Formula  Symmetry  Case  Functional  Remark  Result
SnCoIrCu  F-43m, no. 216  -  PBEsol+DMFT  -  largest lasting magnetic moment of any d shell in the paramagnetic regime 0.443 Bohr magnetons; largest instantaneous d-shell magnetic moment 1.455 Bohr magnetons; quasiparticle mass renormalisation 1.663
CrAl3  I4/mmm  -  PBEsol+DMFT  not the ground state  largest lasting magnetic moment of any d shell in the paramagnetic regime 2.033 Bohr magnetons; largest instantaneous d-shell magnetic moment 2.683 Bohr magnetons
FeRb3H6  Fm-3m, no. 225  -  PBEsol+DMFT  -  largest lasting magnetic moment of any d shell in the paramagnetic regime 1.140 Bohr magnetons; largest instantaneous d-shell magnetic moment 1.631 Bohr magnetons
Ru3MnV2  P4/mmm, no. 123  -  PBEsol+DMFT  not the ground state  largest lasting magnetic moment of any d shell in the paramagnetic regime 3.598 Bohr magnetons; largest instantaneous d-shell magnetic moment 3.762 Bohr magnetons
W4Nb2C3N3  P3m1, no. 156  -  PBEsol+DMFT  -  largest lasting magnetic moment of any d shell in the paramagnetic regime 0.072 Bohr magnetons; largest instantaneous d-shell magnetic moment 1.653 Bohr magnetons; quasiparticle mass renormalisation 1.021
Ta5Fe4Cu  P4/mmm  -  PBEsol+DMFT  -  largest lasting magnetic moment of any d shell in the paramagnetic regime 0.855 Bohr magnetons; largest instantaneous d-shell magnetic moment 1.854 Bohr magnetons; quasiparticle mass renormalisation 2.138
Mo2Gd2O7  C2/m, no. 12  -  PBEsol+DMFT  -  largest lasting magnetic moment of any d shell in the paramagnetic regime 0.502 Bohr magnetons; largest instantaneous d-shell magnetic moment 1.678 Bohr magnetons
Hg4CoY5  P4/mmm, no. 123  -  PBEsol+DMFT  -  largest lasting magnetic moment of any d shell in the paramagnetic regime 0.748 Bohr magnetons; largest instantaneous d-shell magnetic moment 1.602 Bohr magnetons; quasiparticle mass renormalisation 1.372
α-Fe  -  uniaxially strained by -2.4% along [111]  PBEsol+DMFT  -  largest lasting magnetic moment of any d shell in the paramagnetic regime 1.605 Bohr magnetons; largest instantaneous d-shell magnetic moment 2.255 Bohr magnetons
Fe2Ni  Immm  +2% biaxial strain in the (010) plane, other dimensions held  PBEsol+DMFT  -  largest lasting magnetic moment of any d shell in the paramagnetic regime 1.917 Bohr magnetons; largest instantaneous d-shell magnetic moment 2.444 Bohr magnetons; quasiparticle mass renormalisation 4.240
Ni5Ir2Fe3  P3m1, no. 156  uniaxially strained by +3% along [0001]  PBEsol+DMFT  -  largest lasting magnetic moment of any d shell in the paramagnetic regime 2.161 Bohr magnetons; largest instantaneous d-shell magnetic moment 2.548 Bohr magnetons
W2Ni2S3Se5  P3m1, no. 156  lattice parameters set to Sn2W2S3Se5 values  PBEsol+DMFT  -  largest lasting magnetic moment of any d shell in the paramagnetic regime 0.056 Bohr magnetons; largest instantaneous d-shell magnetic moment 1.106 Bohr magnetons; quasiparticle mass renormalisation 1.032
RhAlCu2  Pmm2  -  PBEsol+DMFT  -  largest lasting magnetic moment of any d shell in the paramagnetic regime 0.079 Bohr magnetons; largest instantaneous d-shell magnetic moment 1.201 Bohr magnetons; quasiparticle mass renormalisation 1.081
NbRuBa2O6  P4/mmm, no. 123  P4/mmm-ordered, unlike-pair fraction 67%  PBEsol+DMFT  -  largest lasting magnetic moment of any d shell in the paramagnetic regime 0.532 Bohr magnetons; largest instantaneous d-shell magnetic moment 1.380 Bohr magnetons; quasiparticle mass renormalisation 1.869
Pt3Cr  I4/mmm, no. 139  -  PBEsol+DMFT  -  largest lasting magnetic moment of any d shell in the paramagnetic regime 3.223 Bohr magnetons; largest instantaneous d-shell magnetic moment 3.545 Bohr magnetons
Cr2TaTiC4  R-3m, no. 166  -  PBEsol+DMFT  -  largest lasting magnetic moment of any d shell in the paramagnetic regime 0.721 Bohr magnetons; largest instantaneous d-shell magnetic moment 2.014 Bohr magnetons; quasiparticle mass renormalisation 1.668
TiSnS2Se2  Cm  -2.4% uniaxial strain along [010]  PBEsol+DMFT  -  largest lasting magnetic moment of any d shell in the paramagnetic regime 0.033 Bohr magnetons; largest instantaneous d-shell magnetic moment 1.449 Bohr magnetons; quasiparticle mass renormalisation 1.034
B2 RuTa  Pm-3m, no. 221  under an applied pressure of 3 GPa  PBEsol+DMFT  -  largest lasting magnetic moment of any d shell in the paramagnetic regime 0.229 Bohr magnetons; largest instantaneous d-shell magnetic moment 1.514 Bohr magnetons; quasiparticle mass renormalisation 1.179
NiSeO4  Cmcm, no. 63  -  PBEsol+DMFT  not the ground state  largest lasting magnetic moment of any d shell in the paramagnetic regime 1.872 Bohr magnetons; largest instantaneous d-shell magnetic moment 1.909 Bohr magnetons
ZnPt4Co  P4/mmm, no. 123  -  PBEsol+DMFT  -  largest lasting magnetic moment of any d shell in the paramagnetic regime 1.431 Bohr magnetons; largest instantaneous d-shell magnetic moment 1.838 Bohr magnetons; quasiparticle mass renormalisation 2.436
MoSe2  P-6m2  at 1.5 GPa  PBEsol+DMFT  -  largest lasting magnetic moment of any d shell in the paramagnetic regime 0.073 Bohr magnetons; largest instantaneous d-shell magnetic moment 1.746 Bohr magnetons
InPdPtLa  P63mc, no. 186  -  PBEsol+DMFT  -  largest lasting magnetic moment of any d shell in the paramagnetic regime 0.008 Bohr magnetons; largest instantaneous d-shell magnetic moment 0.710 Bohr magnetons; quasiparticle mass renormalisation 1.004
Ir6CrMo  P4/mmm, no. 123  -  PBEsol+DMFT  -  largest lasting magnetic moment of any d shell in the paramagnetic regime 1.713 Bohr magnetons; largest instantaneous d-shell magnetic moment 2.575 Bohr magnetons; quasiparticle mass renormalisation 2.144
Zr2Cr2AlC3  P63/mmc  -  PBEsol+DMFT  -  largest lasting magnetic moment of any d shell in the paramagnetic regime 1.181 Bohr magnetons; largest instantaneous d-shell magnetic moment 2.228 Bohr magnetons; quasiparticle mass renormalisation 2.283